DFT results

Task: estimate the LDA result for Br_S in Au₃TaS₂Te₂ [Cmm2] (1 in every 8, with -0.8% equibiaxial strain parallel to (010) in the ordered crystal's frame) (remark: doubtful: the moment doesn't fit the electron count, so bands are partly filled on this k-mesh).
Answer: net μ_spin per cell 0.600 Bohr magnetons and maximum local spin moment 0.147 Bohr magnetons

Task: estimate the r2SCAN result for neutral V_In (site 1 of 2) in ordered In₀.₄Ga₀.₆Sb [P1] (30-site supercell) (remark: doubtful: the moment doesn't fit the electron count, so bands are partly filled on this k-mesh).
Answer: net μ_spin per cell 0.775 Bohr magnetons and maximum local spin moment 0.092 Bohr magnetons